Relaxed structures from a DFT study of these cases:
- an S vacancy with added 2 H near the interface of amorphous HfO2 on monolayer MoS2
- an S vacancy near the interface of amorphous HfO2 on monolayer MoS2

They can include metastable forms and reference structures, such as a clean host or a free molecule. Learned potentials proposed many of the starting structures, and made any amorphous part.

A periodic cell (H10Hf46Mo16O96S31), relaxed in HSE06+D3(BJ):
199
Lattice="12.6898 0 0 0 10.9897 0 0 0 19.6023" pbc="T T T"
S 4.396 1.522 1.439
S 2.818 9.714 1.44
S 1.193 1.516 1.485
S 7.601 1.529 1.493
S 2.865 4.233 1.532
S 6.003 4.266 1.502
S 9.217 4.28 1.543
S 12.354 4.258 1.531
S 1.249 6.988 1.504
S 4.402 7.013 1.525
S 7.574 7.041 1.52
S 10.763 7.012 1.517
S 9.159 9.81 1.544
S 12.339 9.778 1.498
S 10.754 1.54 1.58
S 5.974 9.857 1.555
Mo 2.815 0.571 2.899
Mo 5.987 0.796 3.026
Mo 4.516 3.267 3.021
Mo 7.609 3.366 3.039
Mo 2.846 6.079 3.049
Mo 1.247 8.836 3.015
Mo 4.375 8.857 3.032
Mo 7.557 8.879 3.045
Mo 10.767 8.852 3.033
Mo 9.148 0.635 3.09
Mo 12.342 0.593 3.07
Mo 1.258 3.333 3.051
Mo 10.779 3.373 3.105
Mo 5.995 6.097 3.052
Mo 9.165 6.121 3.059
Mo 12.361 6.096 3.055
S 1.337 1.481 4.522
S 2.836 9.823 4.546
S 5.931 9.892 4.549
S 10.746 1.517 4.642
S 7.521 1.6 4.64
S 2.917 4.183 4.564
S 6.019 4.216 4.594
S 9.167 4.299 4.607
S 12.394 4.283 4.605
S 1.273 7.012 4.579
S 4.414 7.026 4.576
S 7.56 7.046 4.582
S 10.759 7.028 4.572
S 9.153 9.742 4.553
S 12.369 9.728 4.553
H 2.185 1.893 6.306
H 8.999 10.149 6.63
H 11.417 7.379 6.745
H 5.117 1.196 7.06
H 9.012 3.425 7.131
O 2.515 2.013 7.22
H 6.335 5.457 7.293
O 11.944 10.662 7.309
O 12.161 7.474 7.355
O 9.179 10.745 7.367
Hf 10.749 1.174 7.473
O 12.109 2.546 7.453
O 6.754 6.28 7.562
O 1.613 4.694 7.678
O 3.667 6.547 7.66
O 5.385 3.809 7.835
O 8.954 2.866 7.923
O 4.268 9.789 7.917
O 5.204 1.086 8.016
O 1.876 9.71 7.972
Hf 3.642 4.671 8.288
Hf 2.944 0.357 8.396
O 11.052 4.964 8.363
Hf 12.596 9.228 8.415
Hf 0.998 2.899 8.532
O 7.581 8.93 8.505
Hf 0.112 5.823 8.557
Hf 3.256 8.141 8.64
Hf 6.777 2.693 8.695
Hf 6.011 10.11 8.839
O 1.306 7.479 9.067
O 7.432 0.646 9.208
O 1.102 1.05 9.301
Hf 7.236 6.969 9.277
O 10.436 0.733 9.399
O 9.159 6.423 9.437
O 10.724 8.848 9.421
Hf 9.118 10.052 9.39
O 2.962 3.138 9.574
O 7.516 4.44 9.585
Hf 9.665 4.406 9.634
O 5.324 8.034 9.556
O 0.561 4.253 9.956
O 3.748 5.468 10.175
O 3.202 0.126 10.33
O 12.21 6.539 10.438
O 0.47 9.67 10.351
O 5.975 2.529 10.485
O 11.124 3.191 10.633
O 3.079 8.23 10.745
O 5.779 10.535 10.743
O 8.54 2.61 10.939
O 8.477 8.522 10.864
Hf 10.238 7.347 10.966
O 6.511 6.187 11.11
Hf 1.167 0.466 11.238
Hf 0.894 7.909 11.192
Hf 10.304 1.543 11.302
Hf 4.635 6.932 11.306
O 8.86 10.922 11.288
Hf 7.085 1.03 11.422
O 10.28 5.344 11.405
Hf 2.978 3.946 11.486
Hf 6.863 4.129 11.603
Hf 12.209 4.684 11.714
Hf 4.076 10.154 11.899
O 1.545 5.384 11.978
O 1.824 2.251 12.092
O 11.678 8.239 12.134
O 12.05 0.726 12.161
O 4.913 4.189 12.3
O 5.248 8.563 12.477
O 2.103 10.203 12.486
Hf 8.286 9.269 12.778
O 4.62 0.616 13.017
O 6.907 2.402 13.026
O 8.235 4.64 13.038
O 9.319 7.378 13.001
O 1.552 7.85 13.037
O 3.791 6.506 13.126
O 7.15 10.846 13.171
O 9.831 1.678 13.274
O 12.349 3.542 13.379
O 9.986 9.811 13.509
O 12.219 6.108 13.629
O 2.822 3.987 13.682
Hf 1.832 6.045 14.003
Hf 11.207 0.342 14.135
Hf 11.089 7.928 14.078
Hf 1.361 2.564 14.162
O 6.063 5.917 14.169
Hf 8.577 2.991 14.311
Hf 5.064 7.706 14.34
Hf 8.097 6.263 14.409
O 7.213 8.28 14.382
Hf 1.639 9.413 14.405
Hf 5.951 0.859 14.481
Hf 4.68 4.443 14.475
O 12.291 9.581 14.513
O 1.739 0.506 14.656
O 3.606 9.082 14.82
O 4.821 2.462 15.134
O 10.045 6.151 15.135
Hf 11.609 4.759 15.192
O 12.479 1.727 15.334
O 0.98 4.536 15.322
O 10.235 3.247 15.446
O 1.371 7.508 15.374
O 7.564 1.753 15.544
O 7.846 4.512 15.507
O 3.48 5.822 15.462
O 5.742 10.278 15.691
O 10.226 0.508 15.797
O 10.01 8.674 15.866
O 2.286 2.559 16.101
O 5.275 7.772 16.338
O 12.03 6.508 16.426
O 7.893 6.907 16.469
O 5.324 4.492 16.569
Hf 7.109 8.857 16.633
O 1.685 9.643 16.625
Hf 1.317 0.687 16.712
Hf 3.944 9.484 16.856
Hf 11.267 2.051 17.04
Hf 4.262 2.421 17.106
O 11.874 4.047 17.149
Hf 10.224 7.093 17.127
O 8.129 10.491 17.114
O 3.374 0.497 17.282
Hf 1.26 3.954 17.302
Hf 7.252 5.038 17.343
Hf 0.868 7.696 17.263
O 12.115 0.089 17.381
Hf 10.302 10.163 17.358
Hf 7.774 1.502 17.539
Hf 3.841 5.961 17.456
O 1.669 5.893 17.834
O 3.088 7.882 17.766
O 5.836 1.579 17.892
O 11.657 8.433 17.926
O 0.572 2.175 17.984
O 3.282 3.975 18.015
O 7.908 3.394 18.087
O 9.793 1.206 18.174
O 9.194 5.646 18.22
O 9.006 8.503 18.248
O 5.692 9.302 18.15
O 5.705 6.03 18.493
H 9.544 4.931 18.759
H 5.865 9.891 18.895
H 5.843 6.645 19.219
H 8.888 8.375 19.192

A periodic cell (H10Hf46Mo16O96S31, charge +4), relaxed in HSE06+D3(BJ):
199
Lattice="12.6898 0 0 0 10.9897 0 0 0 19.6023" pbc="T T T"
S 4.029 1.454 1.43
S 2.422 9.723 1.441
S 0.842 1.422 1.467
S 7.188 1.436 1.511
S 2.451 4.196 1.456
S 5.591 4.198 1.472
S 11.94 4.194 1.51
S 0.849 6.948 1.489
S 10.359 6.935 1.539
S 4.026 6.954 1.49
S 7.201 6.966 1.534
S 5.62 9.734 1.497
S 11.937 9.705 1.497
S 10.35 1.457 1.58
S 8.774 4.2 1.552
S 8.753 9.732 1.558
Mo 2.47 0.56 2.959
Mo 5.554 0.567 3.004
Mo 4.014 3.244 2.967
Mo 0.871 3.271 3.003
Mo 7.155 3.277 3.037
Mo 2.441 6.027 3.012
Mo 5.598 6.033 3.03
Mo 11.964 6.031 3.041
Mo 0.854 8.787 3.009
Mo 4.01 8.812 2.998
Mo 10.363 8.785 3.047
Mo 11.96 0.526 3.054
Mo 8.758 0.55 3.098
Mo 10.368 3.297 3.081
Mo 8.764 6.037 3.071
Mo 7.162 8.792 3.063
S 0.925 1.453 4.511
S 2.471 4.145 4.513
S 5.547 4.153 4.531
S 0.879 6.95 4.54
S 4.012 6.97 4.535
S 11.97 9.674 4.546
S 2.463 9.758 4.512
S 7.094 1.47 4.579
S 10.382 1.459 4.616
S 8.748 4.2 4.598
S 11.994 4.205 4.572
S 10.374 6.945 4.581
S 7.16 6.952 4.58
S 8.763 9.677 4.571
S 5.536 9.76 4.553
H 2.188 1.807 6.284
H 9.052 10.124 6.709
H 5.168 1.301 7.141
O 2.606 1.989 7.134
H 11.234 7.358 7.12
H 9.17 3.451 7.187
O 12.041 10.652 7.233
O 12.249 2.524 7.338
H 6.463 5.439 7.414
O 12.159 7.478 7.354
O 9.296 10.781 7.362
O 6.911 6.289 7.531
Hf 10.868 1.176 7.558
O 1.734 4.719 7.645
O 3.774 6.574 7.635
O 5.513 3.84 7.804
O 9.088 2.835 7.928
O 1.983 9.75 7.93
O 4.381 9.822 7.885
O 5.283 1.133 8.082
Hf 3.767 4.698 8.315
O 11.158 4.965 8.338
Hf 3.048 0.391 8.42
Hf 0.007 9.246 8.41
Hf 1.102 2.926 8.502
O 7.692 8.961 8.488
Hf 0.217 5.838 8.569
Hf 3.358 8.177 8.62
Hf 6.89 2.713 8.731
Hf 6.106 10.123 8.868
O 1.39 7.529 9.002
O 7.544 0.664 9.216
O 1.195 1.082 9.284
Hf 7.366 6.992 9.28
O 10.601 0.711 9.441
O 9.285 6.445 9.431
O 10.827 8.858 9.403
Hf 9.22 10.06 9.42
O 3.056 3.135 9.525
O 5.437 8.065 9.539
O 7.639 4.462 9.579
Hf 9.786 4.423 9.654
O 0.651 4.268 9.917
O 3.882 5.454 10.183
O 3.295 0.132 10.34
O 0.565 9.705 10.327
O 12.342 6.557 10.446
O 6.082 2.565 10.506
O 11.244 3.195 10.632
O 3.174 8.228 10.71
O 5.879 10.562 10.761
O 8.656 2.635 10.944
O 8.587 8.537 10.856
Hf 10.358 7.359 10.973
O 6.621 6.212 11.098
Hf 1.257 0.49 11.235
Hf 1.005 7.953 11.18
Hf 10.42 1.565 11.34
Hf 4.742 6.962 11.29
O 8.977 10.942 11.302
Hf 7.197 1.055 11.429
O 10.405 5.358 11.405
Hf 3.119 3.924 11.5
Hf 6.988 4.163 11.621
Hf 12.337 4.684 11.723
Hf 4.179 10.192 11.926
O 1.675 5.338 11.972
O 1.939 2.261 12.086
O 11.788 8.273 12.132
O 12.158 0.741 12.195
O 5.048 4.197 12.326
O 5.34 8.578 12.478
O 2.189 10.206 12.469
Hf 8.402 9.294 12.775
O 4.712 0.685 13.004
O 7.037 2.428 13.041
O 9.431 7.402 13.006
O 1.666 7.847 13.015
O 8.354 4.678 13.069
O 3.912 6.502 13.115
O 7.246 10.858 13.159
O 9.942 1.705 13.303
O 12.465 3.543 13.39
O 10.085 9.832 13.548
O 12.338 6.114 13.622
O 2.956 3.98 13.687
Hf 1.949 6.043 13.985
Hf 11.213 7.95 14.071
Hf 11.31 0.36 14.167
Hf 1.486 2.568 14.164
O 6.191 5.935 14.206
Hf 8.709 3.031 14.327
Hf 5.152 7.701 14.325
Hf 6.063 0.915 14.443
Hf 8.224 6.3 14.436
O 7.323 8.311 14.389
Hf 1.744 9.423 14.386
Hf 4.807 4.454 14.479
O 12.406 9.604 14.522
O 1.87 0.518 14.662
O 3.722 9.106 14.789
O 4.964 2.497 15.173
Hf 11.737 4.779 15.197
O 10.171 6.194 15.152
O 1.107 4.538 15.323
O 12.612 1.733 15.368
O 1.506 7.514 15.352
O 7.692 1.77 15.544
O 10.359 3.27 15.48
O 3.606 5.832 15.464
O 7.996 4.561 15.557
O 5.853 10.331 15.652
O 10.336 0.542 15.849
O 10.19 8.711 15.915
O 2.435 2.567 16.116
O 5.374 7.804 16.347
O 12.173 6.5 16.438
Hf 7.167 8.935 16.531
O 5.458 4.524 16.623
O 8.027 7.008 16.552
O 1.816 9.652 16.615
Hf 1.449 0.698 16.716
Hf 4.025 9.494 16.823
Hf 11.405 2.072 17.055
Hf 4.401 2.41 17.129
Hf 10.389 7.118 17.142
O 12.015 4.054 17.177
Hf 1.029 7.689 17.248
O 8.262 10.44 17.245
O 3.495 0.507 17.32
Hf 1.402 3.958 17.296
O 12.253 0.115 17.442
Hf 7.37 5.082 17.364
Hf 10.468 10.162 17.387
Hf 7.925 1.515 17.507
Hf 3.972 5.96 17.45
O 3.223 7.899 17.804
O 5.98 1.508 17.939
O 1.826 5.883 17.877
O 0.733 2.193 18.03
O 11.907 8.419 17.967
O 3.434 3.96 18.071
O 5.779 9.468 18.12
O 9.913 1.271 18.229
O 7.94 3.409 18.152
O 9.372 5.623 18.227
H 5.958 10.374 18.411
H 9.781 4.797 18.496
O 9.438 8.545 18.488
O 5.814 6.141 18.551
H 5.981 7.037 18.857
H 9.825 8.311 19.334
